DFT results

Q: What does PBEsol give for the Cd-Cu compound CdCu8 [I4/mmm, No. 139]?
A: The B_0 is 151 GPa.

Task: estimate the PET-OMat-S (machine-learned potential) result for Ta2Ir [I4/mmm].
Answer: B_0 218 GPa

Q: What does HSE06 give for the Rh-Ir-Al compound Rh3IrAl4 [P4/mmm, No. 123]?
A: The B_0 is 228 GPa.

Q: What does PET-OMat-S (machine-learned potential) give for strontium palladium selenide (SrPdSe) [I41md, No. 109]?
A: The B_0 is 59 GPa.

Task: estimate the HSE06 result for hafnium titanium cobalt antimonide (Hf3Ti3CoSb2) [P-62m, No. 189].
Answer: B_0 136 GPa

Q: What does PBEsol give for gillespite-type SrCrSi4O10?
A: The B_0 is 97 GPa.

Task: estimate the PET-MAD-S 1.6 (machine-learned potential) result for InGeTe2 [Fd-3m, No. 227].
Answer: B_0 43 GPa

Task: estimate the PBEsol result for the W-Ni compound WNi7 [Fm-3m, No. 225] (remark: doubtful).
Answer: B_0 245 GPa

Q: What does MACE-MPA-0 (machine-learned potential) give for La6BiSbS6 [Cm]?
A: The B_0 is 41 GPa.

Task: estimate the PET-OMat-S (machine-learned potential) result for the Mn-Co-Pt compound MnCo2Pt9 [P4/mmm, No. 123].
Answer: B_0 206 GPa

Task: estimate the PET-OMat-S+D3(BJ) (machine-learned potential) result for Zn7S2Se2Te3 [R3m, No. 160].
Answer: B_0 57 GPa

Task: estimate the PET-OMat-S (machine-learned potential) result for magnesium zirconium indium carbide (MgZr4InC2) [P-6m2, No. 187].
Answer: B_0 93 GPa

Q: What does SevenNet-0 (machine-learned potential) give for silver uranium fluoride (Ag2UF6) [P-62m, No. 189]?
A: The B_0 is 61 GPa.

Task: estimate the PBEsol result for lanthanum rhodium indium silicide (LaRhIn4Si2) [P4/mmm, No. 123].
Answer: B_0 85 GPa

Q: What does SevenNet-0 (machine-learned potential) give for La2Zr2S7 [Fd-3m]?
A: The B_0 is 74 GPa.

Task: estimate the PET-OMAD-S (machine-learned potential) result for the Zr-W-Zn compound Zr5WZn2 [I4/mmm, No. 139].
Answer: B_0 107 GPa